Calculated properties

PET-OMat-S (machine-learned potential) run on monoclinic Pt8PdAl2 (C2/m, #12) finished: modulus of rigidity (Hill average) = 58.34 GPa, polycrystalline Young's modulus (Hill) = 160.2 GPa, Voigt-Reuss-Hill Poisson ratio ν_VRH = 0.373, isotropic aggregate VP = 4.112 km/s, shear sound speed (polycrystalline) = 1.850 km/s, Debye temperature from elastic constants = 250.5 K
SevenNet-0 (machine-learned potential) run on monoclinic Fe3Pt4Ni2 (C2/m, #12) finished: modulus of rigidity (Hill average) = 42.04 GPa, polycrystalline Young's modulus (Hill) = 117.7 GPa, Voigt-Reuss-Hill Poisson ratio ν_VRH = 0.400, isotropic aggregate VP = 4.142 km/s, shear sound speed (polycrystalline) = 1.688 km/s, Debye temperature from elastic constants = 240.0 K
PET-OMat-S+D3(BJ) (machine-learned potential) run on monoclinic Ag2CdSnTe3Se (Cm, #8) finished: modulus of rigidity (Hill average) = 10.87 GPa, polycrystalline Young's modulus (Hill) = 29.95 GPa, highest Γ-point phonon frequency of the simulation cell = 205.3 cm-1, Voigt-Reuss-Hill Poisson ratio ν_VRH = 0.378, isotropic aggregate VP = 3.054 km/s, shear sound speed (polycrystalline) = 1.352 km/s
SevenNet-l3i5+D3(BJ) (machine-learned potential) run on tetragonal TaAsO5 (P4/n, #85) finished: modulus of rigidity (Hill average) = 58.24 GPa, polycrystalline Young's modulus (Hill) = 136.6 GPa, single-crystal elastic constant C11 = 171.3 GPa, single-crystal elastic constant C12 = -25.87 GPa, single-crystal elastic constant C13 = 43.21 GPa, single-crystal elastic constant C33 = 181.4 GPa
PBEsol run on tetragonal CaSn2S3 (I4/mmm, #139) finished: modulus of rigidity (Hill average) = 33.24 GPa, polycrystalline Young's modulus (Hill) = 84.22 GPa, single-crystal elastic constant C11 = 106.2 GPa, single-crystal elastic constant C12 = 57.65 GPa, single-crystal elastic constant C13 = 16.96 GPa, single-crystal elastic constant C33 = 146.0 GPa
PET-OMAD-S (machine-learned potential) run on La2PtSe (R-3m) finished: modulus of rigidity (Hill average) = 12.99 GPa, polycrystalline Young's modulus (Hill) = 36.77 GPa, single-crystal elastic constant C11 = 89.38 GPa, single-crystal elastic constant C12 = 60.34 GPa, single-crystal elastic constant C13 = 62.45 GPa, single-crystal elastic constant C33 = 103.7 GPa
PET-OMAD-S (machine-learned potential) run on tetragonal Nb6VPt (I4/mmm, #139) finished: modulus of rigidity (Hill average) = 46.89 GPa, polycrystalline Young's modulus (Hill) = 128.9 GPa, single-crystal elastic constant C11 = 233.9 GPa, single-crystal elastic constant C12 = 145.3 GPa, single-crystal elastic constant C13 = 133.3 GPa, single-crystal elastic constant C33 = 247.6 GPa
PET-MAD-S 1.6 (machine-learned potential) run on YHfP2 (R-3m) finished: modulus of rigidity (Hill average) = 68.31 GPa, polycrystalline Young's modulus (Hill) = 169.7 GPa, single-crystal elastic constant C11 = 195.7 GPa, single-crystal elastic constant C12 = 51.32 GPa, single-crystal elastic constant C13 = 80.70 GPa, single-crystal elastic constant C33 = 170.6 GPa
PBEsol run on orthorhombic Sr2PdCuAs4 (Amm2, #38) finished: modulus of rigidity (Hill average) = 29.16 GPa, polycrystalline Young's modulus (Hill) = 77.58 GPa, Voigt-Reuss-Hill Poisson ratio ν_VRH = 0.330, isotropic aggregate VP = 4.247 km/s, shear sound speed (polycrystalline) = 2.139 km/s, Debye temperature from elastic constants = 258.8 K
WC run on orthorhombic Sr3CaS4 (Cmmm, #65) finished: modulus of rigidity (Hill average) = 36.19 GPa, polycrystalline Young's modulus (Hill) = 89.23 GPa, Voigt-Reuss-Hill Poisson ratio ν_VRH = 0.233, isotropic aggregate VP = 5.470 km/s, shear sound speed (polycrystalline) = 3.228 km/s, Debye temperature from elastic constants = 360.5 K
PET-OMAD-S (machine-learned potential) run on monoclinic Hg2Mg3ZnSSe5 (Cm, #8) finished: modulus of rigidity (Hill average) = 14.59 GPa, polycrystalline Young's modulus (Hill) = 39.90 GPa, highest Γ-point phonon frequency of the simulation cell = 340.7 cm-1, formation energy referenced to the Cm phases of Hg2Zn4SSe5 and Hg2Mg4SSe5 = 3.789 meV/atom, Voigt-Reuss-Hill Poisson ratio ν_VRH = 0.368, isotropic aggregate VP = 3.662 km/s
MACE-MPA-0 (machine-learned potential) run on tetragonal TaMo3W2Al2 (I4mm, #107) finished: modulus of rigidity (Hill average) = 72.67 GPa, polycrystalline Young's modulus (Hill) = 194.4 GPa, highest Γ-point phonon frequency of the simulation cell = 307.9 cm-1, formation energy referenced to the P4/mmm phases of Ta2WAl and Mo2WAl = -5.658 meV/atom, Voigt-Reuss-Hill Poisson ratio ν_VRH = 0.338, isotropic aggregate VP = 5.028 km/s
PET-OMat-S (machine-learned potential) run on Zr2Ti2CN3 (R3m) finished: modulus of rigidity (Hill average) = 145.9 GPa, polycrystalline Young's modulus (Hill) = 365.1 GPa, single-crystal elastic constant C11 = 431.2 GPa, single-crystal elastic constant C12 = 144.5 GPa, single-crystal elastic constant C13 = 157.1 GPa, single-crystal elastic constant C33 = 424.1 GPa
MACE-MPA-0+D3(BJ) (machine-learned potential) run on triclinic In2Ga2B4As5P3 (P1, #1) finished: modulus of rigidity (Hill average) = 33.45 GPa, polycrystalline Young's modulus (Hill) = 88.42 GPa, highest Γ-point phonon frequency of the simulation cell = 477.3 cm-1, formation energy referenced to the Cm phases of InGaB2As4 and InGaB2P4 = -1.551 meV/atom, Voigt-Reuss-Hill Poisson ratio ν_VRH = 0.322, estimated Vickers hardness (empirical correlation) = 5.052 GPa
MACE-MPA-0 (machine-learned potential) run on Fe4Al3 (I4/mmm) finished: modulus of rigidity (Hill average) = 64.92 GPa, polycrystalline Young's modulus (Hill) = 166.2 GPa, single-crystal elastic constant C11 = 164.1 GPa, single-crystal elastic constant C12 = 111.3 GPa, single-crystal elastic constant C13 = 102.1 GPa, single-crystal elastic constant C33 = 175.9 GPa
HSE06 run on delafossite copper scandium oxide (R-3m, #166) finished: modulus of rigidity (Hill average) = 50.33 GPa, polycrystalline Young's modulus (Hill) = 135.5 GPa, single-crystal elastic constant C11 = 227.7 GPa, single-crystal elastic constant C12 = 70.65 GPa, single-crystal elastic constant C13 = 97.01 GPa, single-crystal elastic constant C33 = 385.0 GPa
SevenNet-0 (machine-learned potential) run on orthorhombic CoNi5 (Cmmm, #65) finished: modulus of rigidity (Hill average) = 78.90 GPa, polycrystalline Young's modulus (Hill) = 211.5 GPa, Voigt-Reuss-Hill Poisson ratio ν_VRH = 0.340, isotropic aggregate VP = 6.023 km/s, shear sound speed (polycrystalline) = 2.964 km/s, Debye temperature from elastic constants = 447.4 K
PET-MAD-S 1.6+D3(BJ) (machine-learned potential) run on TaOsSb (F-43m) finished: modulus of rigidity (Hill average) = 88.13 GPa, polycrystalline Young's modulus (Hill) = 229.6 GPa, single-crystal elastic constant C11 = 317.4 GPa, single-crystal elastic constant C12 = 132.2 GPa, single-crystal elastic constant C44 = 85.28 GPa, Voigt-Reuss-Hill Poisson ratio ν_VRH = 0.303
MACE-MPA-0 (machine-learned potential) run on Nb4Mn4Ru4AlGa3 (P-43m) finished: modulus of rigidity (Hill average) = 104.3 GPa, polycrystalline Young's modulus (Hill) = 268.9 GPa, highest Γ-point phonon frequency of the simulation cell = 325.6 cm-1, formation energy referenced to the F-43m phases of NbMnRuGa and NbMnRuAl = 2.690 meV/atom, Voigt-Reuss-Hill Poisson ratio ν_VRH = 0.288, isotropic aggregate VP = 6.309 km/s
PET-OMat-S (machine-learned potential) run on monoclinic Pb4Sn4S4Te3Se (Cm, #8) finished: modulus of rigidity (Hill average) = 14.72 GPa, polycrystalline Young's modulus (Hill) = 37.83 GPa, highest Γ-point phonon frequency of the simulation cell = 211.5 cm-1, Voigt-Reuss-Hill Poisson ratio ν_VRH = 0.285, isotropic aggregate VP = 2.715 km/s, shear sound speed (polycrystalline) = 1.489 km/s
MACE-MPA-0 (machine-learned potential) run on B19 TiAu martensite finished: modulus of rigidity (Hill average) = 37.40 GPa, polycrystalline Young's modulus (Hill) = 102.7 GPa, Voigt-Reuss-Hill Poisson ratio ν_VRH = 0.373, isotropic aggregate VP = 3.931 km/s, shear sound speed (polycrystalline) = 1.769 km/s, Debye temperature from elastic constants = 231.0 K
r²SCAN+rVV10 run on monoclinic In3Bi2SbS6 (Cm, #8) finished: modulus of rigidity (Hill average) = 8.58 GPa, polycrystalline Young's modulus (Hill) = 23.54 GPa, Voigt-Reuss-Hill Poisson ratio ν_VRH = 0.372
MACE-MPA-0 (machine-learned potential) run on tetragonal Ti3Pd2 (P4/mmm, #123) finished: modulus of rigidity (Hill average) = 36.18 GPa, polycrystalline Young's modulus (Hill) = 100.4 GPa, single-crystal elastic constant C11 = 187.0 GPa, single-crystal elastic constant C12 = 111.3 GPa, single-crystal elastic constant C13 = 141.9 GPa, single-crystal elastic constant C33 = 181.3 GPa
SevenNet-l3i5 (machine-learned potential) run on orthorhombic Pt3Ag5 (Cmmm, #65) finished: modulus of rigidity (Hill average) = 36.70 GPa, polycrystalline Young's modulus (Hill) = 100.8 GPa, Voigt-Reuss-Hill Poisson ratio ν_VRH = 0.374, isotropic aggregate VP = 3.651 km/s, shear sound speed (polycrystalline) = 1.638 km/s, Debye temperature from elastic constants = 213.7 K